Computed values

Formula  Functional  Remark  Al–I distance in the transition state, breaking bond [Å]  Modulus of the imaginary harmonic frequency of the transition structure on a rigid slab [cm⁻¹]  net Bader charge of the adsorbate at the transition state [e]  ZPVE correction to the forward barrier height [eV]
the reaction AlClI* → AlCl* + I* on Al/Ir-terminated IrAl(110)  rev-vdW-DF2  DFT didn't follow the whole path  2.91  26  0.76  0.00
decomposition of chemisorbed or physisorbed AlHI to surface-bound AlH and I on Al/Co-terminated CoAl(110)  rev-vdW-DF2  -  2.73  41  0.33  -0.01